First-principles data

According to PBEsol+DMFT, TaCo4Au [F-43m] has a largest lasting moment of a d shell in the paramagnet of 0.466 μB, a largest instantaneous moment of a d shell of 1.494 μB and a mass enhancement of the quasiparticles of 1.745. According to HSE, MgBe4SSe4 [R3m] has a calculated band gap of 2.96 eV. According to GGA-PBEsol, K2SrZn2S4 [C2/m] has a static permittivity of 9.9. At the LDA level, Rb2InAsBr6 [R-3, rhombohedral] shows a hole mass (harmonic mean over directions) of 0.095 m_e.